Computed values

formula, space group, case, theory, remark, result
a single Ni adatom on Ti(0001) under 1.5% of biaxial compression, -, -, transition-state theory on PBEsol, not checked against measurements; the program warned about an electronic state, rate per path of hopping in the easiest direction (25 °C) 1.7e+09 s⁻¹; rate per path of hopping in the easiest direction (100 °C) 7.6e+09 s⁻¹; rate per path of hopping in the easiest direction (250 °C) 4.2e+10 s⁻¹; rate per path of hopping in the easiest direction (400 °C) 1.1e+11 s⁻¹
Ag in place of one Ti atom 4.5 Å below the Si-terminated C49-TiSi2(021) surface, -, axes a < c < b, r2SCAN+rVV10 on rescaled rev-vdW-DF2 geometries, the same calculation in rev-vdW-DF2 missed its lab check on pure metals; the real surface would probably be partly covered by its own adatoms, "substitution energy (Ag taken from solid Ag, Ti returned to solid Ti) 4.48 eV"
rock-salt magnesium oxide, -, "defect pair of nitrogen substituting for oxygen and sodium substituting for magnesium, charge +4, Cs symmetry, atom: the defect's N, with 3 O, 3 Mg and 1 Na as neighbours", DFT (r2SCAN), -, "on-site force constant (stiffest axis, with all other atoms held) 35.0 eV/Å²; on-site force constant (middle axis, with all other atoms held) 21.8 eV/Å²; on-site force constant (softest axis, with all other atoms held) 20.5 eV/Å²"
gas-phase dissociation Ru(vtms)(CO)3 → Ru(CO)3 + SiMe3(vinyl), -, vtms: vinyltrimethylsilane, B2GP-PLYP-D3(BJ)//ωB97X-D3(BJ), not checked against measurements, bond dissociation energy at 0 K 1.84 eV
a layer of atomic N on the stepped Ru(10-15) surface, -, 9.9 N atoms/nm², rev-vdW-DF2, "this method missed its lab check on pure metals; metastable, as a structure with two adatoms bonded lies lower", "mean adsorption energy per N atom (N taken from gaseous NH3 minus 3/2 H2, negative if exothermic) 0.27 eV"
ditantalum nitride, P-31m, one He atom captured by the Ta monovacancy, PBEsol on rescaled r2SCAN geometries, not checked against measurements, log10 of the vacancies per host atom needed to trap half of the He (100 °C) -49.2; log10 of the vacancies per host atom needed to trap half of the He (400 °C) -27.3; log10 of the vacancies per host atom needed to trap half of the He (800 °C) -17.1
hydroxylated (001)-oriented monoclinic ZrO2 surface with 7.5 × 10¹⁴ bridging OH/cm², -, "band of the O-H stretch of weakly hydrogen-bonded OH bonded to two Zr (one mode per cell) at the reacting site after the step O-H* + MoO2Cl2 → O-MoO2Cl* + HCl, 1.1 nm² cell", rev-vdW-DF2, the product may have lower forms, mean length of the stretching bonds 0.977 Å
N vacancy near the Si3N4/polar-GaN interfaces, -, "2.2 Å into the amorphous Si3N4 from interface 2, the N face, (000-1), of GaN against Si3N4, at a site bonded to 3 Si", TASK, one site in one model; a nearby site is lower; a lower state of another sort isn't counted; its rebonding leaves an atom further out short of a bond; not converged with the cell's size; the same calculation in HSE06 missed its lab check, transition level above valence band of GaN (+3/+1) 1.10 eV
cleavage of the Ti–O bond by H3PO4 in water for the Ti(OH)F2-OTi(OH)3 cluster model of TiO2, -, "3 further explicit waters, etchant at 1 mol/L, a path on which the metal first binds the new group", PBE0-D3(BJ)/SMD//B3LYP-D4, "this method missed its lab check; includes the metal's uptake of water; the metal may hold too few waters; forms with a further bridge, which can be much lower, were left out", "Gibbs energy of the reactant complex relative to the separated reactants (25 °C) -17.0 kJ/mol; Gibbs energy of the first transition state relative to the separated reactants (Ti-O forms, 25 °C) -0.5 kJ/mol; Gibbs energy of the first intermediate relative to the separated reactants (with the bond whole and a new group other than water on the metal, 25 °C) -45.4 kJ/mol; Gibbs energy of the second transition state relative to the separated reactants (Ti-O forms, 25 °C) -24.6 kJ/mol; Gibbs energy of the second intermediate relative to the separated reactants (with the bond whole and a new group other than water on the metal, 25 °C) -41.8 kJ/mol; Gibbs energy of the third transition state relative to the separated reactants (2 H transfers, 25 °C) 6.1 kJ/mol"
hydroxyl-terminated α-Al2O3(0001) at a bridging OH coverage of 15.3 nm⁻², -, "O atom (in CH3AlClO3; bonded to 2 O) of the adsorbed product of the step O-AlMeCl* + O3 → O-AlCl(CH2-OOOH)* (earlier: AlMe2Cl monomer binds at O-H and loses Me as CH4), coverage 0.73 per nm²", HSE06 ΔSCF on r2SCAN+rVV10 geometries, "not checked against measurements; the product may have lower forms; less sure, as electrons probably drifted into a level that the hole pulls down", core-level O 1s binding-energy shift (relative to O bonded to 2 O in gaseous O3) -8.44 eV
beta-gallium oxide, C2/m, "defect pair of calcium substituting for gallium and lithium substituting for gallium, in its lowest form at each charge", DFT (r2SCAN), not checked against measurements, transition level above valence band (0/-1) 0.73 eV; pressure coefficient of the transition level's height above the valence band (0/-1) -14 meV/GPa; pressure coefficient of the transition level's depth below the conduction band (0/-1) 59 meV/GPa
single Zr adatom at a triangular-microfacet step edge (B step) on the (111) face of Al, -, -, transition-state theory on RPBE with r2SCAN+rVV10's prefactor, "the same calculation in r2SCAN+rVV10 missed its lab check on barriers; the adatom is metastable, as it's lower once it enters or rearranges the surface", rate per path of descending the step by a hop (25 °C) 0.014 s⁻¹; rate per path of descending the step by a hop (100 °C) 9.7 s⁻¹; rate per path of descending the step by a hop (250 °C) 17000 s⁻¹; rate per path of descending the step by a hop (400 °C) 1.1e+06 s⁻¹
clean β-Si3N4(0001) slab, -, "intact adsorbed Ta(NtBu)(NEt2)3, coverage 0.67 per nm²", r2SCAN on r2SCAN+rVV10 geometries, "the surface is metastable, as it has a lower form", shift of the vacuum level by the adsorbate (relative to the adsorbate-free surface) -1.79 eV
nickel disilicide, Fm-3m, "vacancy-mediated migration of titanium, on Ni's site, paired with a vacancy of Ni", PBEsol on r2SCAN geometries, the same calculation in r2SCAN missed its lab check; an upper bound, activation energy of diffusion at a fixed vacancy concentration 1.31 eV
4H-silicon carbide, P6_3mc, "niobium substituting for silicon, 4H polytype, charge -1, spin 1, on the quasi-cubic site of Si, about C3v symmetry, nucleus: Si with 4 C at 1.88 to 1.90 Å, 4.52 Å from the atom with the most spin, mean of 3 alike", PBEsol on HSE06 geometries, -, net spin on the atom (in its Voronoi cell) 0.003 electrons
amorphous Ga-Zn-O with Ga:Zn = 2:1, -, "O atom (of a hydroxyl; neighbours Ga at 1.90 Å (which has 4 O), Ga at 1.93 Å (4 O); H at 1.000 Å; 1.0 Å from the defect) at interstitial H (charge +1; as a hydroxyl; nearest metals Ga at 2.4 Å, Zn at 2.5 Å, Ga at 2.5 Å, Ga at 2.6 Å and Zn at 3.3 Å)", LAK ΔSCF on r2SCAN geometries, "a learned potential made the glass; without the cell's charged background, about 0.2 eV higher per unit of positive charge", core-level O 1s binding-energy shift (relative to its element's mean in the defect-free film) 2.03 eV